First-principles data

crystal & symmetry & case & method & remark & result \\
\hline
GaN & - & Mn_Ga-Sc_Ga pair, charge -1, spin 5/2, about Cs symmetry, nucleus: Mn with 4 N at 2.06 to 2.08 Å, part of the defect and with the most spin & HSE & - & local spin population from Voronoi analysis 4.552 electrons; s-projected spin magnetization within the atom's PAW sphere 0.028 electrons; atomic p spin population ρp (PAW sphere) 0.072 electrons; Nd↑ − Nd↓ in the atom's PAW sphere 4.289 electrons \\
bare zinc-blende ZnS(110) & - & C atom (bonded to H and 2 C; one of 5 alike) of intact adsorbed aniline, coverage 0.82 per nm² & r2SCAN on r2SCAN+rVV10 geometries & - & Q_Bader of C (ground state) 0.02 e; Bader charge on C in the core-hole state, including the charge of the hole -1.25 e; Bader electron gain ΔN of the adsorbate in response to core ionization (overestimates the transferred charge) 0.15; initial-state C 1s CLS range over like atoms (max − min) 0.23 eV \\
the reaction Co(Me-amd)2* + H* → Co(Me-amd)* + HMe-amd* on Co/Si-terminated CoSi(100) precovered with 10.2 H per nm² & - & 1.56 nm² cell, HMe-amd: N,N'-dimethylacetamidine, Me-amd: N,N'-dimethylacetamidinate & r2SCAN+rVV10//rev-vdW-DF2 & the same calculation in rev-vdW-DF2 missed its lab check on clean surfaces' barriers; the energy of spin polarization is rev-vdW-DF2's; the clean surface was searched harder than the layer; DFT didn't follow the whole path; the slab's lower magnetic state isn't used; the clean surface's cell may differ in width; it binds differently on the clean surface & change in transition-state energy from the clean surface, with both energies relative to the gas 1.97 eV \\
Re at the Cu(111)/β-Si3N4(0001) coincidence interface & - & one solute atom per 0.50 nm², with Si3N4 strained -0.3% and -0.3% to fit a 9:1 surface-cell match at 0° rotation & r²SCAN & not checked against measurements; an idealized interface, with no sites tried inside the Si3N4; the fracture surfaces are metastable; the conductor would break within itself first; holds only for this coverage, as the guest rebuilds the face; includes a transfer of charge that parted faces wouldn't have & free-surface segregation energy of a substitutional solute in bulk copper, segregated to the Si3N4 fracture surface (negative if bound) -0.81 eV \\
Al-substituted Pbca Hf0.75Zr0.25O2 (antipolar orthorhombic), Al/(all cations) = 6.25%, compensating O vacancy site fraction = 1.56% & - & fully relaxed, single Hf23Zr7Al2O63 SQS & r²SCAN & not checked against measurements & energy relative to the polar orthorhombic Pca2_1 phase 1.8 meV per formula unit \\
amorphous Ga2O3 & - & O atom (bonded to 3 Ga; 2.51 Å from the defect) at an O vacancy with one H 3.0 Å away (charge -1; as H on metal; the missing O was bonded to 3 Ga; the metals nearest to the vacant site are Ga at 1.0 Å, Ga at 1.8 Å, Ga at 2.5 Å, Ga at 3.0 Å and Ga at 3.2 Å) & r²SCAN & not checked against measurements; a learned potential made the glass; metals trap two of the electrons; includes a lasting rearrangement of the glass; without the cell's charged background, about 0.2 eV higher per unit of positive charge; with the core hole its sign may differ & O 1s binding energy shift in the initial-state approximation, relative to the O mean in the pristine film 0.32 eV; defect-induced initial-state shift in the O 1s binding energy of the same atom 0.28 eV \\
coherent epitaxial Si0.5Ge0.5 film on Si(001) & - & Si atom (bonded to 1 Si at 2.37 Å and 2 Ge at 2.40 to 2.57 Å; 1.9 Å from the defect's centre; 3.5 Å into the Si0.5Ge0.5 from the interface) at a Ge vacancy (charge -1; spin moment 1 μB; 2.1 Å into the Si0.5Ge0.5 from the interface) in a stack & HSE & one small model of the interface & ground-state IAO charge of Si 0.06 e \\
4H-SiC & P63mc & Mg on Si's site next to P on C's site, 4H polytype, charge 0, spin 1/2, on the quasi-cubic site of C and the quasi-cubic site of Si, about Cs symmetry, nucleus: Si with 3 C at 1.86 to 1.88 Å and 1 P at 2.15 Å, 5.21 Å from the atom with the most spin & r2SCAN on HSE06 geometries & the isotropic part lacks core polarization & ²⁹Si isotropic hyperfine coupling constant -4.58 MHz; anisotropic ²⁹Si hyperfine constant b (A∥ = a + 2b) -2.15 MHz \\